Computed values

We ran HSE06 on O-site C with added H close to the a-HfO2/a-InGaZn4O7 interface (at a depth of 0.2 Å in amorphous HfO2 from interface 1) (remark: one site in one model; the passivant doesn't stay bonded at the defect; this method missed its lab check) and found that its Fermi contact term of the C-13 hyperfine interaction on the highest-spin-density atom, charge state +4 is 107.7 MHz.

We ran HSE06 on interstitial C near the interface of SiO2 on 4H-SiC(1-100) (5.1 Å into the amorphous SiO2 from interface 2, bonded to 1 O + 1 Si at charge +2, bonded to 1 O + 2 Si at charge -2) (remark: one site in one model; this method missed its lab check) and found that its Fermi contact term of the C-13 hyperfine interaction on the highest-spin-density atom, charge state +1 is 239.8 MHz.

We ran HSE06 on the carbon interstitial (C_i) in the vicinity of the Al2O3–4H-SiC(0001) interface (1.7 Å into the 4H-SiC from interface 2, the C face, (000-1), of 4H-SiC against Al2O3, bonded to 2 C at charge +2, bonded to 2 C + 1 Si at charge -2) (remark: one site in one model; the defect moves or rebonds away from this site; this method missed its lab check) and found that its Fermi contact term of the C-13 hyperfine interaction on the highest-spin-density atom, charge state +1 is 116.9 MHz.